First-principles data

Crystal; Space group; Case; Theory; Remark; Result
Ba2Mg6Sn3; P-62m; (10-10) surface, 22.7 Å film; MVS; -; WF 3.05 eV
EuO4V; -; thin (001)-oriented layer, roughly 11 angstroms thick; r²SCAN; -; net magnetization 1.00 μB per atom
GaIn7Se8; No. 160; two-dimensional structure, layer count 2; rev-vdW-DF2; doubtful; ionization potential (IP) 5.82 eV
Pb2ZnSnTe4; P4/mmm; -; GGA-PBEsol; doubtful; DOS near E_F (about ±0.4 eV) 0.257 states/eV per atom